Simulation summary

Compound & Space group & Case & Functional & Remark & Result \\
\hline
Ga$_{2}$B$_{5}$As$_{2}$Sb$_{5}$ & R3m & - & vdW-DF3-opt2 & doubtful: it includes the strain energy of another functional's geometry & enthalpy of formation 0.4 eV/atom \\
Ba4MgZn3Ge4 & I-42m & - & PET-OMat-S (machine-learned potential) & - & lowest zone-center optical phonon frequency (negative if imaginary) 58.05 cm⁻¹ \\
Ag2CdSiSe2S2 & Pc & - & DFT (r2SCAN) & - & enthalpy of formation -0.5 eV/atom \\
intermetallic Zr$_{4}$PtGa & I422 & - & DFT (PBEsol) & without LO-TO splitting & maximum zone-center phonon frequency (no LO-TO splitting) 244 cm⁻¹ \\
BaLaAuTe$_{3}$ (barium lanthanum gold telluride) & P2$_{1}$/m & - & B1WC & - & computed minimum direct energy gap 1.223 eV \\
LaCr$_{2}$Si$_{2}$C & P4/mmm & -0.5% strain applied along the [001] axis & DFT (r2SCAN) & without LO-TO splitting & maximum zone-center phonon frequency (no LO-TO splitting) 498 cm⁻¹ \\
B$_{2}$PSb & I-42d & - & PET-OMAD-S (machine-learned potential) & without LO-TO splitting & maximum zone-center phonon frequency (no LO-TO splitting) 741 cm⁻¹ \\
CaCo2Si2 & I4/mmm & - & HSEsol & - & D(E) averaged from about 0.2 eV below to about 0.2 eV above E$_{F}$ 0.218 states/eV per atom \\
Ti2AlAg & P4/mmm & - & N12 & without LO-TO splitting & maximum zone-center phonon frequency (no LO-TO splitting) 327 cm⁻¹ \\
LuSc$_{3}$O$_{6}$ (lutetium scandium oxide) & R-3 & - & DFT (PBEsol) & - & polycrystalline shear modulus in the Voigt-Reuss-Hill approximation 80.64 GPa; Young's modulus (Voigt–Reuss–Hill average) 204.6 GPa; elastic stiffness coefficient c$_{11}$ 317.0 GPa; elastic stiffness coefficient c$_{12}$ 121.2 GPa; elastic stiffness coefficient c$_{13}$ 73.26 GPa \\
strontium nitride fluoride & Fd-3m & - & SOGGA11 & - & enthalpy of formation -1.6 eV/atom \\
SrCa$_{3}$Sn$_{2}$O$_{8}$ (strontium calcium tin oxide) & Pm & - & DFT (r2SCAN) & - & low-frequency dielectric constant 12 \\
CsRbV2P4 & F-43m & - & DFT (PBEsol) & - & average volume per atom 32 Å^3/atom \\
AlSH & P-6m2 & - & PET-OMat-S (machine-learned potential) & - & enthalpy of formation -0.1 eV/atom \\
Cu2Ga2SeSTe2 & C2 & - & MACE-MPA-0+D3(BJ) (machine-learned potential) & - & enthalpy of formation -0.4 eV/atom \\
intermetallic BaRh$_{2}$Sn & R-3m & uniaxial ε_[0001] = +1.5%, ε$_{⊥}$ = 0 & DFT (r2SCAN) & - & D(E) averaged from about 0.2 eV below to about 0.2 eV above E$_{F}$ 0.684 states/eV per atom; avg. Fermi velocity v$_{F}$ 4.436 10⁵ m/s; E(ε) − E(0) 1.538 meV per atom; applied uniaxial stress (σ > 0 for tension) 1.304 GPa \\